First-principles data

- C8H20I4N4Zn in P-1: r²SCAN+rVV10 number of electrons in occupied 2p states per N atom 3.8, normalized first moment of the occupied N 2p projected density of states about the VBM -5.30 eV, number of electrons in occupied 1s states per H atom 0.7, normalized first moment of the occupied H 1s projected density of states about the VBM -5.77 eV, number of electrons in occupied 3d states per Zn atom 10, normalized first moment of the occupied Zn 3d projected density of states about the VBM -5.23 eV
- CsFeScTe3 in P2_1/m, No. 11: r²SCAN+rVV10 shifted to the HSE06 gap n(0) 2.70, high-frequency dielectric constant 7.30, 589 nm refractive index 2.85, Δn (long-wavelength limit) 0.539, birefringence Δn at 589 nm 0.630, photon energy hν at the 1 per micron onset of direct absorption 1.46 eV
- Au2SnAs in R-3m, No. 166: r2SCAN meta-GGA (ρλ)_max (worst transport axis) 11.9 ×10⁻¹⁶ Ω m²
- ScHf2Al2 in P4/mbm, No. 127: r2SCAN meta-GGA cell volume per atom 20 Å^3/atom